Simulation summary

| Formula | Space group | System | Method | Result | experiment |
|---|---|---|---|---|---|
| Bi3InO6 | R-3 | - | r²SCAN with the gap of HSE06, with independent particles | highest principal long-wave refractive index 2.30; energy of the single oscillator that stands for its dispersion 6.5 eV | - |
| dolomite-type MgSn(BO3)2 | - | - | DFT (r2SCAN) | lattice thermal conductivity along a at 300 K by the Boltzmann equation in r2SCAN 17.71 W/(m K); lattice thermal conductivity along b at 300 K by the Boltzmann equation in r2SCAN 17.71 W/(m K); lattice thermal conductivity along c at 300 K by the Boltzmann equation in r2SCAN 12.19 W/(m K); free path beyond which half of the heat is carried at 300 K by the Boltzmann equation in r2SCAN 58.9 nm; mean lattice thermal conductivity with one isotope of each element at 300 K by the Boltzmann equation in r2SCAN 16.62 W/(m K); share of the heat-carrying phonons' scattering that is by four-phonon collisions at 300 K by the Boltzmann equation in r2SCAN 3.1 % | - |
| Gd3GaS6 | No. 36 | - | DFT (r2SCAN) | shear modulus 31 GPa; Young's modulus 81 GPa | - |
| calcite-type vanadium borate | - | - | r²SCAN+U+rVV10 | density 4.08 g/cm³; energy above competing phases -44 meV/atom | - |
| iron rhodium | No. 166 | - | DFT (r2SCAN) | calculated band gap 0.00 eV | - |
| InGaBi2 | P-4m2 | (102) surface | DFT (PBEsol) | surface energy 0.36 J/m² | - |
| Zr6FeSn2 | No. 189 | - | DFT (r2SCAN) | net moment 0.00 μB per atom | - |
| molybdenum dibromide dioxide | No. 9 | - | r²SCAN+D4 | energy of formation -1.43 eV per atom | MoO2Br2 (phase not stated): formation enthalpy -150.4 kcal/mol (298 K) |